First-principles data

1. AlGa3Sb4 in P-43m, -1.2% biaxial strain in the (110) plane: GGA-PBE ΔE vs. the undeformed cell 2.831 meV atom⁻¹, average of the two in-plane principal stresses (tension taken as positive) -1.230 GPa
2. TiO2 in Fd-3m, -1.5% biaxial strain in the (110) plane: GGA-PBEsol ΔE vs. the undeformed cell 3.197 meV atom⁻¹, average of the two in-plane principal stresses (tension taken as positive) -1.306 GPa
3. Co4B3 in C2/c, uniaxial ε_[001] = +1%, ε⊥ = 0: PET-OMat-S (machine-learned potential) ΔE vs. the undeformed cell 1.004 meV atom⁻¹, uniaxial tensile stress (negative in compression) 3.831 GPa
4. ZnO, uniaxial strain ∥ [0001]: +2.4%: LDA ΔE vs. the undeformed cell 2.942 meV atom⁻¹, uniaxial tensile stress (negative in compression) 3.615 GPa
5. W6PtAl in Pm-3, +1% (001) biaxial strain: EAM (force field) ΔE vs. the undeformed cell 5.864 meV atom⁻¹, average of the two in-plane principal stresses (tension taken as positive) 5.578 GPa
6. ordered SrHf0.5Zr0.5O3 in P4/mcc, -0.75% (001) biaxial strain: SevenNet-l3i5 (machine-learned potential) ΔE vs. the undeformed cell 1.405 meV atom⁻¹, average of the two in-plane principal stresses (tension taken as positive) -2.138 GPa
7. ordered Hf0.5Ti0.5Si0.75Ge0.25 in Pm, strained +5.4% in shear between [001] and [010]: PET-MAD-S 1.6 (machine-learned potential) ΔE vs. the undeformed cell 18.50 meV atom⁻¹, shearing stress 6.864 GPa
8. GeSi2N4 in Imma, strained +3.38% in shear between [010] and [001]: GFN1-xTB (tight binding) ΔE vs. the undeformed cell 5.869 meV atom⁻¹, shearing stress 5.896 GPa
9. In5Sb4Bi in R3m, +2.4% biaxial strain in the (0001) plane, other dimensions held: PBE+D3(BJ) ΔE vs. the undeformed cell 12.25 meV atom⁻¹, average of the two in-plane principal stresses (tension taken as positive) 2.075 GPa
10. ordered Sn0.4Ge0.2Si0.4 in R3m, +2% (0001) biaxial strain: PET-MAD-S 1.6 (machine-learned potential) ΔE vs. the undeformed cell 7.585 meV atom⁻¹, average of the two in-plane principal stresses (tension taken as positive) 2.264 GPa
11. Ge2NCl, atomically thin sheet, strained +1% along both in-plane axes: GGA-PBE ΔE vs. the undeformed cell 0.290 meV atom⁻¹, average in-plane stress σ2D (+ tensile, − compressive) 0.385 N/m
12. ordered In0.5Ga0.25Al0.25P in P-4m2, +1% (001) biaxial strain: PET-OMat-S (machine-learned potential) ΔE vs. the undeformed cell 1.496 meV atom⁻¹, average of the two in-plane principal stresses (tension taken as positive) 1.009 GPa
13. Hg2Zn4Se3Te3 in P3m1, strained +6.75% in shear between [11-20] and [0001]: r²SCAN ΔE vs. the undeformed cell 6.669 meV atom⁻¹, shearing stress 1.143 GPa
14. ordered Sc0.5In0.5N in R-3m, ε_biax = +2% in the (0001) plane, all other strains zero: PET-OMAD-S (machine-learned potential) ΔE vs. the undeformed cell 12.95 meV atom⁻¹, average of the two in-plane principal stresses (tension taken as positive) 8.518 GPa
15. nitratine (NaNO3), +1.5% (0001) biaxial strain: PET-OMAD-S (machine-learned potential) ΔE vs. the undeformed cell 1.071 meV atom⁻¹, average of the two in-plane principal stresses (tension taken as positive) 0.893 GPa
16. trigonal Te in P3121, -1.5% biaxial strain in the (10-10) plane: GGA-PBEsol ΔE vs. the undeformed cell 3.094 meV atom⁻¹, average of the two in-plane principal stresses (tension taken as positive) -0.998 GPa